First-principles data

bond-breaking step HCOOH* → COOH* + H* on chlorine-precovered molybdenum (110), 5.3 Cl nm⁻², 1.12 nm² cell
functional: RPBE//rev-vdW-DF2
remark: the barrier may be too high, as the path starts above the reactants' lowest state; the layer rearranges into a higher form than its reference, and a lower one may exist
reverse activation barrier from the separately adsorbed products: 0.70 eV
TS energy shift, covered minus clean surface, gas-referenced: 0.67 eV

reaction H2* → 2 H* on Ru(0001) precovered with 2.9 tmm per nm², 1.02 nm² cell, tmm: trimethylenemethane
functional: rev-vdW-DF2
remark: this method missed its lab check on clean surfaces' barriers
reverse activation barrier from the separately adsorbed products: 0.61 eV
energy of the activated complex relative to the reactant in the gas phase: -0.25 eV
TS energy shift, covered minus clean surface, gas-referenced: 0.24 eV

reaction AlH(CH3)2* → Al(CH3)2* + H* on Al-terminated θ-CuAl2(001) precovered with 2.2 acac per nm², 1.83 nm² cell, acac: acetylacetonate
functional: optB88-vdW//rev-vdW-DF2
remark: the same calculation in rev-vdW-DF2 missed its lab check on clean surfaces' barriers; the surface itself rearranges; the layer has a lower arrangement that the search missed; counts from the reactant's rearranged layer
reverse activation barrier from the separately adsorbed products: 0.61 eV

reaction C6H6* → cyclo[CCHCHCHCHCH]* + H* on Si-terminated tetragonal MoSi2(112) precovered with 16.9 Si per nm², 1.24 nm² cell
functional: RPBE//rev-vdW-DF2
remark: the surface itself rearranges; the layer rearranges into a lower form than its reference; the layer has a lower arrangement that the search missed; counts from the reactant's rearranged layer; the top may be too high, as its layer is in a higher form than the reactant's
reverse activation barrier from the separately adsorbed products: 2.77 eV

CN* → C* + N* on C-precovered Rh(111) (4.0 C atoms/nm²), 1.01 nm² cell
functional: optB88-vdW//rev-vdW-DF2
remark: the same calculation in rev-vdW-DF2 missed its lab check on clean surfaces' barriers
reverse activation barrier from the separately adsorbed products: 1.58 eV
TS energy shift, covered minus clean surface, gas-referenced: 0.78 eV

Si2H6* dissociation to SiH3SiH2* + H* over Cl-precovered (10.3 nm⁻²), Si-terminated C54-TiSi2(111), 1.36 nm² cell
functional: r²SCAN+rVV10//rev-vdW-DF2
remark: the same calculation in rev-vdW-DF2 missed its lab check on clean surfaces' barriers; the surface itself rearranges; the layer rearranges into a lower form than its reference; an adsorbed state may be short-lived; the layer rearranges into a higher form than its reference, and a lower one may exist; the layer has a lower arrangement that the search missed; the barrier may be too high, as the path starts above the reactants' lowest state; counts from the reactant's rearranged layer; the top may be too high, as its layer is in a higher form than the reactant's; may include a further rebuilding of the surface
reverse activation barrier from the separately adsorbed products: 2.04 eV

the reaction HCO* → CH* + O* on Co/Si-terminated CoSi(100) precovered with 13.7 Si per nm², 1.17 nm² cell
functional: RPBE//rev-vdW-DF2
remark: the barrier may be far too high, as the path may not begin at the reactant's lowest pose
reverse activation barrier from the separately adsorbed products: 2.57 eV

H2(a) → 2 H(a) over Ir(111) predosed with Si to 16.5 atoms/nm², 1.03 nm² cell
functional: optB88-vdW//rev-vdW-DF2
remark: the same calculation in rev-vdW-DF2 missed its lab check on clean surfaces' barriers; the layer has a lower arrangement that the search missed; the layer is metastable
reverse activation barrier from the separately adsorbed products: 1.85 eV
energy of the activated complex relative to the reactant in the gas phase: 0.61 eV